| formula | symmetry | functional | remark | result |
|---|---|---|---|---|
| Sn2Zn3Pt3 | Pmm2 | GGA-PBEsol | - | formation energy -0.31 eV per atom |
| Ni5Ti3 | Im-3m | SevenNet-l3i5 (machine-learned potential) | without LO-TO splitting | highest zone-center phonon frequency 296 cm⁻¹ |